rev-vdW-DF2 gives the band of the symmetric Ge-H stretch of GeH2 bonded to Ge and Si (one mode per cell) at the reacting site after the step Ge2H6(g) → Ge2H5* + H* (at neighbouring atoms of two dimers in one row (bare Si and bare Si)) on bare Si(001)-2×1 (lateral cell size 2.4 nm²) (remark: not checked against measurements; the product may have lower forms) an infrared intensity (per cell, field normal to the surface) of 29 km/mol. HSE06 + Boltzmann transport with a constant relaxation time predicts that LiGe (I41/a, tetragonal) (r2SCAN-relaxed structure) (remark: the same calculation in r2SCAN missed its lab check on Hall coefficients for a constant mean free path; its Fermi surface is small, so slight doping could change this greatly; a component's sign depends on the scattering that is assumed) has an ordinary weak-field Hall coefficient at 295 K (negative if electron-like) (field along a) of -130 ×10⁻¹⁰ m³/C, an ordinary weak-field Hall coefficient at 295 K (negative if electron-like) (field along c) of 18.2 ×10⁻¹⁰ m³/C and an ordinary weak-field Hall coefficient at 295 K (negative if electron-like) (averaged over directions) of -80.5 ×10⁻¹⁰ m³/C. DFT (r2SCAN) predicts that a free-standing (110) nanofilm (thickness 1.12 nm) of Mo (Im-3m, cubic) (5 atomic planes, ordered array of 7.1 Cl adatoms per nm² on the upper surface, at 300 K, current flow in the [1-1-1] direction) (remark: not checked against measurements; the adsorbed atoms are so close that they probably repel and overlap) has a ballistic conductance per width of 13.7 G₀/nm, a ballistic conductance per cross-sectional area of 0.954 ×10¹⁵ S/m², a ratio to the bulk's ballistic conductance per area of 0.793, a ratio to the bulk's conductivity (at the same constant relaxation time) of 0.555 and a ratio to the clean film's ballistic conductance (along the same crystal direction) of 0.719. r2SCAN+rVV10 predicts that the reaction C4H11O3Si* + H* → C4H10 + H2O3Si* at a full inhibitor layer of butyltrihydroxysilane (bound by Si(nBu)(OH)3 + OH* → SiC4H11O3* + H2O; 3.6 per nm²) on amorphous Al2O3 with 7.2 OH per nm² (1.11 nm² cell) (remark: one patch of a glass that a learned potential made; the slab has a lower form) has a Bader charge of the reacting O atom at the transition state of -1.58 e, a Bader charge of the reacting H atom at the transition state of 0.48 e, a Bader charge of the reacting Si atom at the transition state of 3.27 e and a Bader charge of the reacting C atom at the transition state of -0.66 e. B2GP-PLYP-D3(BJ)//ωB97X-D3(BJ) predicts that gaseous BFBr (name: bromofluoroboron) (remark: not checked against measurements) has a vertical ionization energy of 9.20 eV, a vertical electron affinity of 0.79 eV, an adiabatic electron affinity of 1.54 eV and an anion vertical detachment energy of 2.99 eV. ωB97M-V without VV10//ωB97X-D3(BJ) predicts that gaseous RuO3F (name: fluorotrioxoruthenium) has a dipole moment of 0.91 D. transition-state theory on optB88-vdW//r2SCAN+rVV10 gives the reaction OH* + CF3C2H4SH → C3H4F3S* + H2O on methyl-functionalized amorphous SiO2 (model of SiOCH) with 2.8 Si-CH3/nm² and 1.4 OH/nm² (1.45 nm² supercell, gas pressure 10 Pa) (remark: not checked against measurements; one patch of a glass that a learned potential made; the slab may have a lower form) a Arrhenius activation energy of desorption of the gaseous product (250 °C) of 0.28 eV and a log10 of the rate constant of desorption of the gaseous product in s⁻¹ (250 °C) of 11.7. r2SCAN+rVV10 predicts that Hf(NO3)4 adsorbed on a full inhibitor layer of (dimethylamino)trimethylsilane (bound by SiMe3(NMe2) → SiC5H14N* + ½ H2; 1.9 per nm²) on pristine Ru(0001) (lateral cell area: 1.57 nm²) (remark: not checked against measurements; it binds more strongly between the inhibitors; the adsorbed precursor is ionized, so this holds only at about one per cell) has a molecular adsorption energy (negative if bound) of -0.57 eV. LAK on r2SCAN geometries gives an In atom (bonded to 5 O; to 4 O without the defect; 3.18 Å from the defect) at interstitial H (charge -1; as H on metal; nearest metals In at 1.9 Å, In at 2.3 Å, Zn at 2.6 Å, Zn at 2.9 Å and In at 3.2 Å) in amorphous In-Zn mixed oxide with a molar In-to-Zn ratio of 5:1 (remark: such values missed their lab check, which had only other elements; a learned potential made the glass; usually not the lowest form at this charge) a quadrupole coupling C_Q of ¹¹⁵In of 117 MHz. DFT (PBEsol) gives the band of the bend of OH bonded to two Hf (the highest in wavenumber of 4 such; one mode per cell) at the reacting site after the step O-H* + Hf(OMe)4 → O-Hf(OMe)3* + MeOH on HfO2(-111) (monoclinic, hydroxylated, terminal OH 2.3/nm², bridging OH 2.3/nm²) (lateral cell size 1.3 nm²) (remark: such values missed their lab check in r2SCAN+rVV10; the product may have lower forms) a harmonic wavenumber of 1090 cm-1. rev-vdW-DF2//r2SCAN+rVV10 predicts that the reaction OH* + EtSH → SEt* + H2O (surface group's replacement) on hydroxylated β-Ga2O3(010), with 5.8 terminal OH and 5.8 bridging OH per nm² (1.37 nm² cell) (remark: not checked against measurements) has an activation barrier (from the adsorbed state) of 0.36 eV, a transition-state energy (relative to the separated reactants) of -0.33 eV, a reverse barrier (from the adsorbed products) of 0.34 eV and an overall barrier (largest rise from any state to a later one, desorption included) of 0.47 eV. DFT (PBEsol) gives S substituting for Si at the coincidence interface of Si-terminated NiSi2(111) with Ti-terminated TiN(111) (one solute atom per 0.88 nm², with TiN strained -2.8% and -2.8% to fit a 7:12 surface-cell match at 10.9° rotation) (remark: the same calculation in r2SCAN missed its lab check; an idealized interface, with no sites tried inside the TiN; the conductor would break within itself first) a Rice-Wang change in the work of separation per solute atom (negative if embrittling) (solute on the TiN fracture surface) of -2.53 eV.